Calculated properties

Fr2CdH4 (I4/mmm), on the lattice of Fr2MgH4
functional: r2SCAN
lowest optical-branch frequency at the BZ center (negative for an imaginary mode): 22.51 cm-1
mean clamped-ion dielectric constant: 4.459
zero-frequency electronic refractive index (directional average): 2.112
linear birefringence (e-ray index minus o-ray index): -0.166